Computed values

Mn4Cu3SrO12 [Im-3, #204] by r2SCAN+U -> net magnetization 0.45 μB per atom
RuNbSi [Ima2, #46] by r2SCAN -> net magnetization 0.00 μB per atom
SnPtSr [Pnma, #62] by r2SCAN+rVV10 -> net magnetization 0.00 μB per atom
BiAg [P63/mmc, #194] by r2SCAN+rVV10 -> net magnetization 0.00 μB per atom
ZnBe2Te3 [Imm2] by r2SCAN -> net magnetization 0.00 μB per atom
Zn2AgBO4 [I-42m, #121] by r2SCANh -> net magnetization 0.00 μB per atom
GaInSeS2 [Cmc21, #36] by HSE06+D3 -> net magnetization 0.00 μB per atom
BiPbSe2Br [C2/m, #12] by HSE06 -> net magnetization 0.00 μB per atom
Cs3Ca2Cl7 [I4/mmm] by r2SCAN -> net magnetization 0.00 μB per atom
ZnRu2W [Fm-3m, #225] by r2SCAN -> net magnetization 0.00 μB per atom
zinc-blende CuCl by r2SCAN -> net magnetization 0.00 μB per atom
AgPS3 [C2/m, #12] by r2SCAN+rVV10 -> net magnetization 0.00 μB per atom
Ag3SbSe2S2 [C2, #5] by r2SCAN+rVV10 -> net magnetization 0.00 μB per atom
Mg3ZrCu8 [P3m1] by r2SCAN -> net magnetization 0.00 μB per atom
AlCdSbTe [R3m, #160] by r2SCAN -> net magnetization 0.00 μB per atom
YCrO3 [Pnma] by r2SCAN -> net magnetization 0.00 μB per atom